{"compound": "cubic GaAs (110) covered by cubic LaH2 (110)", "method": "r2SCAN+rVV10", "remark": "this method failed a lab check: work of separation", "work of separation W_sep [J m⁻²]": 1.90}